Simulation summary

* Ti₂Ta₂Si₃Ge (Pmm2): DFT-PBE electronic density of states near the Fermi level (within about 0.2 eV) 0.453 states/eV per atom
* ordered W₀.₅Mo₀.₅S₂ (P-6m2), ε_[11-20] = +1%, uniaxial: rev-vdW-DF2 a-axis lattice constant 3.171 Å, lattice constant c 12.34 Å, crystal density 6.267 g/cm³, mean distance to the closest neighbouring atom 2.410 Å, minimum first-shell distance around S 2.407 Å, distance from sulfur to the furthest atom in its first coordination sphere 2.421 Å
* HfZrS₂Se₂, nanosheet, ε_biax = -2% in plane: DFT-PBEsol conduction band minimum below the vacuum level 5.3 eV
* Mg₃Si₂GeAs₆ (P31m): DFT-PBEsol electronic density of states near the Fermi level (within about 0.4 eV) 0.306 states/eV per atom
* ordered Sn₀.₁₂₅Si₀.₈₇₅ (Pmm2): DFT-r2SCAN Hill shear modulus 60.16 GPa, isotropic Young's modulus in the Voigt–Reuss–Hill (VRH) scheme 146.7 GPa, VRH Poisson's ratio 0.219, empirically estimated Vickers hardness 9.084 GPa, polycrystalline longitudinal sound velocity 7.449 km/s
* CuP₂SbSe₆ (C2): r2SCAN+D3(BJ) average of the 6 shortest interatomic distances from the Cu site 2.701 Å
* ordered NiSe₀.₅Te₀.₅, nanosheet: DFT-PBE (remark: doubtful) E_vac − EF 4.9 eV
* TiCo₆Ge₃Si₃ (P-6m2): MS2 (remark: doubtful: it includes the strain energy of another functional's geometry) ΔHf -0.4 eV atom⁻¹
* ordered Si₀.₅Ge₀.₂₅Sn₀.₂₅ (P3m1), ε_[11-20] = +0.8%, uniaxial: DFT-PBE volume per atom 25 A^3/atom
* MgAl2H8, sheet, +0.5% biaxial strain in its plane: DFT-HSE06 calculated band gap 6.0 eV
* FeCo₇ (Pmm2): DFT-PBE ΔHf 0.0 eV atom⁻¹
* Sr₂CoVO₆ (P4/mmm), under an applied pressure of 4 GPa: DFT-PBEsol volume per atom 11 A^3/atom
* TiCr₃O₆ (R3): PET-OMat-S (machine-learned potential) Hill shear modulus 88.24 GPa, isotropic Young's modulus in the Voigt–Reuss–Hill (VRH) scheme 221.6 GPa, second-order elastic constant C11 276.9 GPa, second-order elastic constant C12 104.7 GPa, second-order elastic constant C13 94.96 GPa, second-order elastic constant C33 225.7 GPa
* Li₄ReO₄ (I4/m): revTPSS magnetic moment 0.0 μB per atom
* Hf2Cr3N5 (I4/mmm): PET-OMat-S (machine-learned potential) (remark: not the ground state) second-order elastic constant C44 77.77 GPa, VRH Poisson's ratio 0.257, polycrystalline longitudinal sound velocity 6.147 km/s, polycrystalline transverse sound velocity 3.517 km/s, θD from the mean sound velocity 535.0 K
* WMo₆C₇ (Cm), biaxially strained by +2% in the (100) plane: PET-OMat-S (machine-learned potential) strain energy per atom 16.75 meV/atom, avg. in-plane stress (+ = tension) 12.63 GPa